Simulation summary

LiBSe2 (I-42d), ε_[001] = -0.5%, uniaxial
functional: HSE06+BSE
spectral reflectance at 589 nm: 20.38 %
n(589 nm): 2.646

Ca4WSnO8 (P4/mmm), on the lattice of Sr4WSnO8
functional: DFT (PBEsol)
spectral reflectance at 589 nm: 9.956 %
n(589 nm): 1.838
extinction coefficient κ (λ = 589 nm): 0.333
n(193 nm): 2.112
extinction coefficient κ (λ = 193 nm): 1.011

BiInCsH (P3m1)
functional: hybrid DFT (HSE06)
spectral reflectance at 589 nm: 25.10 %
n(589 nm): 2.920
extinction coefficient κ (λ = 589 nm): 0.477
n(193 nm): 1.229
extinction coefficient κ (λ = 193 nm): 1.694

tungsten monocarbide (P4/nmm)
functional: DFT (PBEsol)
spectral reflectance at 589 nm: 64.30 %
n(589 nm): 2.260
n(193 nm): 2.452

Sn5GaMg4 (P4/mmm)
functional: DFT (r2SCAN)
spectral reflectance at 589 nm: 71.30 %
n(193 nm): 0.235
extinction coefficient κ (λ = 193 nm): 2.053

Cu2Pd3Mg (P-3m1)
functional: AM05
spectral reflectance at 589 nm: 63.48 %
n(589 nm): 2.211
extinction coefficient κ (λ = 589 nm): 3.730
n(193 nm): 1.063
extinction coefficient κ (λ = 193 nm): 1.344

H4Pb2CuO4Br2 (P4mm)
functional: DFT (r2SCAN)
spectral reflectance at 589 nm: 13.31 %
n(589 nm): 2.149
extinction coefficient κ (λ = 589 nm): 0.006
n(193 nm): 2.132
extinction coefficient κ (λ = 193 nm): 1.313

stannite SnHgCu2S4
functional: DFT (r2SCAN)
spectral reflectance at 589 nm: 26.65 %
n(589 nm): 2.764
extinction coefficient κ (λ = 589 nm): 0.952
n(193 nm): 2.191
extinction coefficient κ (λ = 193 nm): 1.569

AuAgPdSn (Ama2), on the lattice of AuCuPdSn
functional: DFT (PBEsol)
spectral reflectance at 589 nm: 55.12 %
n(589 nm): 2.191
extinction coefficient κ (λ = 589 nm): 3.057
n(193 nm): 1.573
extinction coefficient κ (λ = 193 nm): 1.780

gold (Fm-3m)
functional: AM05
spectral reflectance at 589 nm: 54.00 %
n(589 nm): 1.343
extinction coefficient κ (λ = 589 nm): 2.487
n(193 nm): 1.945
extinction coefficient κ (λ = 193 nm): 1.490
experiment: refractive index = 0.18 (at 590 nm, electropolished)

strontium superoxide (P2/m), at the lattice parameters of CaO4
functional: rev-vdW-DF2
spectral reflectance at 589 nm: 3.347 %
n(589 nm): 0.703
extinction coefficient κ (λ = 589 nm): 0.094
n(193 nm): 1.845
extinction coefficient κ (λ = 193 nm): 0.399

BaRhRuSn2 (P4/nmm)
functional: DFT (PBEsol)
spectral reflectance at 589 nm: 57.81 %
extinction coefficient κ (λ = 589 nm): 3.246
n(193 nm): 1.903
extinction coefficient κ (λ = 193 nm): 1.728

MgTe (F-43m), -4.5% uniaxial strain along [111]
functional: HSE06+BSE
spectral reflectance at 589 nm: 21.79 %
n(589 nm): 2.751

RhNi5MnTa (Pmmm), ε_[010] = +0.8%, uniaxial
functional: DFT (PBEsol)
spectral reflectance at 589 nm: 64.42 %
n(589 nm): 4.300
extinction coefficient κ (λ = 589 nm): 4.500
n(193 nm): 1.061
extinction coefficient κ (λ = 193 nm): 2.163

AlCuLuBaO5 (P4mm), at the lattice parameters of BaLuCuFeO5
functional: DFT (r2SCAN)
spectral reflectance at 589 nm: 6.634 %
n(589 nm): 1.678
extinction coefficient κ (λ = 589 nm): 0.131
n(193 nm): 2.316
extinction coefficient κ (λ = 193 nm): 0.486

Ag2GeSTe2 (Cmc21), ε_[100] = +0.8%, uniaxial
functional: DFT (PBEsol)
spectral reflectance at 589 nm: 30.19 %
n(589 nm): 2.920
extinction coefficient κ (λ = 589 nm): 1.169
n(193 nm): 1.542
extinction coefficient κ (λ = 193 nm): 1.954

Hf3S2SeTe3 (R3)
functional: r²SCAN+D3(BJ)
spectral reflectance at 589 nm: 47.12 %
n(589 nm): 2.237
extinction coefficient κ (λ = 589 nm): 2.539
n(193 nm): 1.753
extinction coefficient κ (λ = 193 nm): 1.992

Cu5TaTi4 (P4/mmm)
functional: DFT (PBEsol)
spectral reflectance at 589 nm: 52.04 %
n(589 nm): 2.314
n(193 nm): 1.314
extinction coefficient κ (λ = 193 nm): 1.977

Ga4AsBi3 (P-43m)
functional: DFT (r2SCAN)
spectral reflectance at 589 nm: 39.65 %
n(589 nm): 3.587
extinction coefficient κ (λ = 589 nm): 1.653
n(193 nm): 0.847
extinction coefficient κ (λ = 193 nm): 2.200

NiMg2Sr (Cmcm)
functional: DFT (PBEsol)
spectral reflectance at 589 nm: 62.05 %
n(589 nm): 2.092
extinction coefficient κ (λ = 589 nm): 3.534
n(193 nm): 0.768
extinction coefficient κ (λ = 193 nm): 1.229

Al3InN2Sb2 (Cmm2)
functional: BEEF-vdW
spectral reflectance at 589 nm: 45.72 %
n(589 nm): 2.832
extinction coefficient κ (λ = 589 nm): 2.487
n(193 nm): 1.183
extinction coefficient κ (λ = 193 nm): 2.106

elemental selenium (R-3m), P = 1.5 GPa
functional: rev-vdW-DF2
remark: doubtful: the result may have an error that comes from the set-up or the analysis
spectral reflectance at 589 nm: 54.11 %
n(589 nm): 2.652
extinction coefficient κ (λ = 589 nm): 3.127
experiment: Se (amorphous) at ambient pressure: refractive index = 2.5

Au3Cu2La2 (C2/m), P = 1 GPa
functional: DFT (r2SCAN)
spectral reflectance at 589 nm: 55.00 %
n(589 nm): 2.590
extinction coefficient κ (λ = 589 nm): 3.184
n(193 nm): 1.347
extinction coefficient κ (λ = 193 nm): 1.912

Ta5V3 (P4/mmm)
functional: r²SCAN+rVV10
spectral reflectance at 589 nm: 44.61 %
n(589 nm): 2.869
extinction coefficient κ (λ = 589 nm): 2.398
n(193 nm): 1.401
extinction coefficient κ (λ = 193 nm): 2.833

CsCl-type RhMn
functional: WC
spectral reflectance at 589 nm: 55.36 %
n(589 nm): 3.258
extinction coefficient κ (λ = 589 nm): 3.326
n(193 nm): 0.899
extinction coefficient κ (λ = 193 nm): 1.948

SnAsTe3 (P21/m)
functional: DFT (r2SCAN)
spectral reflectance at 589 nm: 54.13 %
n(589 nm): 4.199
extinction coefficient κ (λ = 589 nm): 3.096
n(193 nm): 0.896
extinction coefficient κ (λ = 193 nm): 1.947

PtCoNb6 (Pm-3)
functional: DFT (LDA)
spectral reflectance at 589 nm: 69.16 %
n(589 nm): 3.484
extinction coefficient κ (λ = 589 nm): 5.008
n(193 nm): 1.203
extinction coefficient κ (λ = 193 nm): 2.828

CoAg (P4/mmm)
functional: DFT (PBEsol)
spectral reflectance at 589 nm: 62.12 %
n(589 nm): 1.818
extinction coefficient κ (λ = 589 nm): 3.355
n(193 nm): 1.184
extinction coefficient κ (λ = 193 nm): 1.537

NbHf3C2Si2 (P-6m2)
functional: DFT (LDA)
spectral reflectance at 589 nm: 51.03 %
n(589 nm): 3.447
extinction coefficient κ (λ = 589 nm): 2.895
n(193 nm): 1.894
extinction coefficient κ (λ = 193 nm): 2.405

BeZrIrAl (P-43m)
functional: LAK
spectral reflectance at 589 nm: 43.40 %
n(589 nm): 4.056
extinction coefficient κ (λ = 589 nm): 1.761
n(193 nm): 2.005
extinction coefficient κ (λ = 193 nm): 2.702

SnGeSe4 (C2/m), at the lattice parameters of SnPtSe4
functional: r²SCAN+rVV10
spectral reflectance at 589 nm: 32.30 %
n(589 nm): 3.525
extinction coefficient κ (λ = 589 nm): 0.591
n(193 nm): 1.435
extinction coefficient κ (λ = 193 nm): 2.794

NbTaZr (P3m1), (0001) in-plane biaxial strain of -3.6%, no out-of-plane cell relaxation
functional: DFT (r2SCAN)
spectral reflectance at 589 nm: 66.74 %
n(589 nm): 1.837
extinction coefficient κ (λ = 589 nm): 3.748
n(193 nm): 1.277
extinction coefficient κ (λ = 193 nm): 3.096